an isolated pair of neutral Cr and Ni atoms (lowest electronic state found, relative to the separate atoms) was studied in scalar-relativistic PBE0 (remark: not checked against measurements), where its interaction energy (2 Å apart) equals -0.577 eV. Within transition-state theory on RPBE//r2SCAN+rVV10, the etch step (*Ge)2(*SiF)SiF + HF(g) → (*Ge)2SiF2 + *SiHF (HF breaking the Si-Si dimer bond; Ge in place of two of the site's Si neighbours) on Si(100)-(2×1), with one F on each dimer atom (1.18 nm² cell) (remark: r2SCAN+rVV10 missed its lab check on barriers) is found to have a log10 of the rate of crossing the barrier in s⁻¹ (from the gas at 1 Torr, per free site, 25 °C) of -22.0, a log10 of the rate of crossing the barrier in s⁻¹ (from the gas at 1 Torr, per free site, 250 °C) of -11.2 and a log10 of the rate of crossing the barrier in s⁻¹ (from the gas at 1 Torr, per free site, 600 °C) of -5.3. Within PBEsol (partly with r2SCAN force constants) + T-matrix and Boltzmann transport, Ba incorporated on the Si sublattice (Ba_Si) in 4H-silicon carbide (polytype 4H, cubic (k) Si site, charge state -2, N_def = 1E20 cm^-3, direction-averaged, carrier scattering of phonons omitted) (remark: the same calculation in r2SCAN missed its lab check on dopants that give free carriers; the defect's scattering is probably a little low; from a small supercell, whose images affect the defect strongly) is found to have a lattice thermal conductivity at 200 K of 158 W/(m K), a lattice thermal conductivity at 400 K of 96.3 W/(m K) and a lattice thermal conductivity at 600 K of 72.7 W/(m K). an overlayer of SiH3 on Si-terminated TaSi2(10-12) (lateral cell area: 1.53 nm²) was studied in RPBE//rev-vdW-DF2 (remark: not checked against measurements; the surface itself rearranges; at best metastable in rev-vdW-DF2), where its mean formation energy per adsorbate (9.2 per nm², against SiH4(g) and H2(g)) equals 0.44 eV. an adlayer of IrCp on Ir(211) (lateral cell area: 1.09 nm²) was studied in rev-vdW-DF2 (remark: not checked against measurements; at best metastable in rev-vdW-DF2; a forced packing, past saturation), where its mean formation energy per adsorbate (4.6 per nm², against Ir(s), CH4(g) and H2(g)) equals 5.33 eV. The B–O complex (B_Si–O_i) in zinc-blende SiGe (an ordered alloy, charge -1, atom: B with 4 Ge at 2.09 to 2.15 Å, part of the defect) was studied in PBEsol ΔSCF on r2SCAN geometries (remark: such values missed their lab check, which had only other elements; one k-point can split like atoms by about 0.3 eV), where its core-level B 1s binding-energy shift (relative to B on Ge's site at charge -1) equals 0.32 eV. gaseous Ir(OAc)3⁻ (doublet, anion of: tris(acetato)iridium) was studied in ωB97X-D3(BJ), where its zero-point energy equals 4.205 eV. the gas-phase dissociative ionization e⁻ + AlH2Ph → AlH2⁺ + Ph + 2 e⁻ was studied in CCSD(T)//ωB97X-D3(BJ) (remark: not checked against measurements), where its thermochemical threshold energy at 0 K equals 11.11 eV. A surface Ni atom (bonded to 6 Al and 4 Ni, and to C of the adsorbate; 0.1 Å above the adsorbate-free surface's top heavy atom; one of 2 alike) beside intact adsorbed CoCp(CO)2 on bare NiAl(110) (coverage 1.08 per nm²) was studied in r2SCAN on r2SCAN+rVV10 geometries, where its Bader charge of Ni (ground state) equals -1.11 e and its Bader charge of Ni (with the core hole, counting its charge) equals -0.48 e. aqueous [Sc(HO2)2(H2O)4]⁺ (distorted dodecahedral, singlet, ligand bound by 2 O and 2 OH, protonated at coordinated O ×2; ligand, in any protonation state: peroxide) was studied in B3LYP-D4/C-PCM with no outer waters, where its highest harmonic wavenumber equals 3836 cm-1. SiH4* dissociation into SiH3* + H* on ScSi(010) (Sc/Si termination, c < a < b setting) was studied in rev-vdW-DF2 (remark: not checked against measurements), where its reaction energy (each species adsorbed separately) equals -0.27 eV. Within PBE0-D3(BJ), the gas-phase reaction Hf(NMe2)4(NMe3) → Hf(NMe2)4 + NMe3 (remark: not checked against measurements) is found to have a bond dissociation enthalpy at 298 K of 36.1 kJ/mol and a reaction entropy at 298 K and 1 bar of 186 J/(mol K). Within harmonic transition-state theory on RPBE//rev-vdW-DF2, the reaction (CH3)3CN* → CH3C(CH3)N* + CH3* on N-terminated ε-TaN(10-11) is found to have a log10 of the forward rate constant in s⁻¹ (200 °C) of 1.0, a log10 of the forward rate constant in s⁻¹ (300 °C) of 3.1, a log10 of the forward rate constant in s⁻¹ (400 °C) of 4.6 and a log10 of the backward rate constant in s⁻¹ (300 °C, per site at unit coverages) of -1.4. the gas-phase reaction GaH2(tBu) → GaH + isobutane was studied in transition-state theory on ωB97M-V (remark: not checked against measurements), where its log10 of the high-pressure rate constant in s⁻¹ (200 °C) equals -13.4, its log10 of the high-pressure rate constant in s⁻¹ (300 °C) equals -8.8 and its log10 of the high-pressure rate constant in s⁻¹ (400 °C) equals -5.6. CH3C(C)CH adsorbed on Ru(0001) precovered with 3.9 N per nm² (1.02 nm² cell) was studied in optB88-vdW//rev-vdW-DF2 (remark: the same calculation in rev-vdW-DF2 missed its lab check on clean surfaces; the layer rearranges into a higher form than its reference, and a lower one may exist; the search may have missed a lower arrangement of the layer), where its formation energy (against CH4(g) and H2(g)) equals 3.67 eV and its change in adsorption energy from the clean surface (positive if weaker) equals 0.65 eV. Within transition-state theory on HSE06-D3(BJ)//r2SCAN+rVV10, the reaction CoCp(CO)2 → Co(CO)2* + C5H5* (CoCp(CO)2 = dicarbonyl(cyclopentadienyl)cobalt) on OH-terminated amorphous Al2O3 (7.2 OH nm⁻²) (surface cell area 1.11 nm², p = 10 Pa) (remark: r2SCAN+rVV10 missed its lab check on sticking probabilities; a higher saddle may lie on the way; includes a surface proton's move; one patch of a glass that a learned potential made; other bonds change too; the product can fall back, so it assumes a further step that takes 1 s; the product is barely a minimum; the saddle covers only part of the step; the slab has a lower form; with estimated vibrations) is found to have a log10 of the net rate per site in s⁻¹, ignoring competing reactions (150 °C) of -27.1, a log10 of the net rate per site in s⁻¹, ignoring competing reactions (250 °C) of -24.7, a log10 of the net rate per site in s⁻¹, ignoring competing reactions (350 °C) of -23.0 and a log10 of the net rate per site in s⁻¹, ignoring competing reactions (450 °C) of -21.7. Within PBEsol + transition-state theory with r2SCAN vibrations, V_Rh-V_Si divacancy in orthorhombic rhodium silicide (Pnma) (remark: the same calculation in r2SCAN missed its lab check on diffusion in compounds; a lower path may exist) is found to have a log10 of the defect's own diffusion coefficient in cm²/s at 300 °C (along a) of -13.8. Within HSE06, H interstitial in an amorphous In-Zn mixed oxide (In:Zn = 5:1 by moles of metal) (structure 3, 174 atoms per cell, EF = EC, μ = ½E(H2)) (remark: a learned potential made the glass; the activation energy is too high, to judge by measurements; corrected for the glass's own relaxation) is found to have a lowest formation energy plus long-range migration barrier (charge +1) of -0.52 eV. One He atom in methyl-terminated OSG (SiCOH) with Me/Si ≈ 0.67 (Si27C18O45H54 cell) (site of lowest insertion energy in one supercell, nearest atom of the unperturbed glass 3 Å from its center, tightest contact He–H 3.01 Å, thermal motion neglected) was studied in r2SCAN+rVV10 (remark: the glass is a bond-switching model), where its Bader charge of He equals -0.01 e, its largest displacement of an atom of the glass equals 0.02 Å and its strain energy of the glass equals 0.00 eV. Within HSE06, Al on Ga's site in alpha-Ga2O3 (R-3c) (neutral) is found to have an on-site force constant of Al (softest direction) of 16.1 eV/Å², an on-site force constant of Al (intermediate direction) of 18.5 eV/Å² and an on-site force constant of Al (stiffest direction) of 18.5 eV/Å². gaseous PdCpF (name: (cyclopentadienyl)fluoropalladium) was studied in B2GP-PLYP-D3(BJ)//ωB97X-D3(BJ) (remark: not checked against measurements; a ground state's spin is unsure), where its adiabatic ionization energy equals 7.69 eV, its vertical electron affinity equals 1.68 eV and its adiabatic electron affinity equals 2.09 eV. orthorhombic Nb2B3 (Cmcm) ((001) single crystal, in-plane transport perpendicular to [100], fully diffuse surface scattering (p = 0)) was studied in r2SCAN + a Boltzmann size-effect model (remark: not checked against measurements; its bulk resistivity comes from a calculation that missed its lab check), where its thin-film resistivity at 295 K (5 nm thick) equals 31.1 μΩ cm, its thin-film resistivity at 295 K (10 nm thick) equals 24.0 μΩ cm and its thin-film resistivity at 295 K (20 nm thick) equals 20.2 μΩ cm. Within r2SCAN, a Ga atom (bonded to 4 O at 1.83 to 1.93 Å) in amorphous oxide with a metal composition of In:Ga:Zn = 2:2:1 (defect-free, melt-quenched sample 8) (remark: such values missed their lab check; a learned potential made the glass) is found to have a quadrupole coupling C_Q of ⁷¹Ga of 12.1 MHz and a field-gradient asymmetry η of 0.31. Within rev-vdW-DF2, single S adatom on a freestanding 1T-SnS2 monolayer (remark: one charge is never the lowest in HSE06 (negative U); such values missed their lab check) is found to have a transition level above valence band (+2/+1) of 0.25 eV, a transition level below conduction band (+2/+1) of 1.23 eV, a transition level relative to the vacuum level (+2/+1) of -6.69 eV, a transition level above valence band (+1/0) of 0.07 eV, a transition level below conduction band (+1/0) of 1.42 eV and a transition level relative to the vacuum level (+1/0) of -6.88 eV.